| crystal | symmetry | theory | result |
|---|---|---|---|
| Au$_2$Bi | I4/mmm | r²SCAN | ρλ along the worst axis 12.4 ×10⁻¹⁶ Ω m² |
| TiMoB$_2$ | Amm2 | r²SCAN | ρλ along the worst axis 31.3 ×10⁻¹⁶ Ω m² |
| MgIn$_5$ | C2/m | r²SCAN | ρλ along the worst axis 10.2 ×10⁻¹⁶ Ω m² |
| La$_2$CoPdN | P4/mmm | r²SCAN | ρλ along the worst axis 27.8 ×10⁻¹⁶ Ω m² |
| Ti6Co5 | Cmmm | r²SCAN | ρλ along the worst axis 14.6 ×10⁻¹⁶ Ω m²; charge-current spin polarization P$_j$ -5 % |
| Ni$_4$IrPt$_5$ | P4/mmm | r²SCAN | ρλ along the worst axis 10.3 ×10⁻¹⁶ Ω m²; charge-current spin polarization P$_j$ -9 % |
| La$_2$Pd$_3$CuGa$_4$ | P$\bar{4}$m2 | r²SCAN | ρλ along the worst axis 24.4 ×10⁻¹⁶ Ω m² |
| Sr$_3$Ni$_2$Cu$_4$P$_6$ | Immm | r²SCAN | ρλ along the worst axis 25.3 ×10⁻¹⁶ Ω m² |
| PdPt$_6$Sb | P4/mmm | r²SCAN | ρλ along the worst axis 9.28 ×10⁻¹⁶ Ω m² |
| TiVPd4 | Pmmm | r²SCAN | ρλ along the worst axis 19.9 ×10⁻¹⁶ Ω m² |
| Sc2CAs | P63/mmc | r²SCAN | ρλ along the worst axis 868 ×10⁻¹⁶ Ω m² |
| Sr$_2$AgIn$_4$Al$_3$ | P$\bar{4}$m2 | r²SCAN | ρλ along the worst axis 64.3 ×10⁻¹⁶ Ω m² |
| NiRuRhPt | I-4m2 | r²SCAN | ρλ along the worst axis 13.0 ×10⁻¹⁶ Ω m² |
| Zr$_3$GeP | Cmcm | r²SCAN | ρλ along the worst axis 29.3 ×10⁻¹⁶ Ω m² |
| Mg$_2$B | R3m | r²SCAN | ρλ along the worst axis 16.3 ×10⁻¹⁶ Ω m² |
| CaLa2Au2 | P4/mbm | r²SCAN | ρλ along the worst axis 17.7 ×10⁻¹⁶ Ω m² |
| EuCu2Sn2 | C2/m | r²SCAN | ρλ along the worst axis 18.8 ×10⁻¹⁶ Ω m² |
| Au$_8$Zn | Immm | r²SCAN | ρλ along the worst axis 10.5 ×10⁻¹⁶ Ω m² |
| YHfFe$_{10}$ | Pmmm | r²SCAN | ρλ along the worst axis 20.0 ×10⁻¹⁶ Ω m²; charge-current spin polarization P$_j$ 45 % |
| YNi2As2 | I4/mmm | r²SCAN | ρλ along the worst axis 17.9 ×10⁻¹⁶ Ω m² |
| Ca$_2$Ir$_2$InSn$_3$ | Cm | r²SCAN | ρλ along the worst axis 23.3 ×10⁻¹⁶ Ω m² |
| TiMnCo$_2$Pt$_2$Al$_2$ | P$\bar{4}$m2 | r²SCAN | ρλ along the worst axis 24.3 ×10⁻¹⁶ Ω m²; charge-current spin polarization P$_j$ 100 % |
| Zr$_2$NiAl$_3$ | P6$_3$/mmc | r²SCAN | ρλ along the worst axis 24.5 ×10⁻¹⁶ Ω m²; charge-current spin polarization P$_j$ -14 % |
| ZrRhPtZn | I-4m2 | r²SCAN | ρλ along the worst axis 44.9 ×10⁻¹⁶ Ω m² |